Simulation summary

PtSnSe₄, free-standing 2D crystal, biaxial strain ε∥ = +1.5% by PBE → electron affinity 4.7 eV
CoCl₂, free-standing 2D crystal, uniaxial ΔL/L0 = +2% along the in-plane direction orthogonal to a shortest lattice vector by PBE+U → electron affinity 4.8 eV
WSTe, free-standing 2D crystal, biaxial strain ε∥ = +1% by PBE (remark: doubtful) → electron affinity 3.2 eV
GaTe, sheet by r2SCAN+rVV10 → electron affinity 3.7 eV
Sn₃Se₅S, free-standing 2D crystal by revPBE (remark: doubtful) → electron affinity 5.2 eV
SnO, free-standing 2D crystal by PBE → electron affinity 2.8 eV
GeGaSbTe₄, free-standing 2D crystal, biaxial strain ε∥ = +2.4% by rSCAN (remark: doubtful) → electron affinity 5.2 eV
ordered InTe₀.₅Se₀.₅, free-standing 2D crystal, biaxial strain ε∥ = -1% by rSCAN (remark: doubtful) → electron affinity 4.2 eV
WS₂, free-standing 2D crystal, +2% in-plane uniaxial strain perpendicular to the shortest lattice vector, other dimensions fixed by PBEsol → electron affinity 3.9 eV
ordered W₀.₂₅Mo₀.₇₅S₂, free-standing 2D crystal, uniaxial strain εxx = +3%, x ∥ shortest lattice vector by PBEsol → electron affinity 4.3 eV
ordered Hf₀.₅Zr₀.₅Sn₂S₆, free-standing 2D crystal, uniaxial strain εxx = +1%, x ∥ shortest lattice vector by PBE0@PBE → electron affinity 5.0 eV
ordered W₀.₅Mo₀.₅Se₂, free-standing 2D crystal, biaxial strain ε∥ = +2% by HSE03 → electron affinity 3.9 eV
MoTe₂, free-standing 2D crystal by PBEsol → electron affinity 3.7 eV
VSeTe, free-standing 2D crystal, at the lattice parameters of MoSeTe by PBE (remark: doubtful) → electron affinity 4.7 eV
ordered TiS₀.₂₅Se₁.₇₅, free-standing 2D crystal, at the lattice parameters of Sn₄SSe₇ by HSE06 → electron affinity 5.1 eV
GeS, free-standing 2D crystal by HSE06 (remark: doubtful) → electron affinity 3.8 eV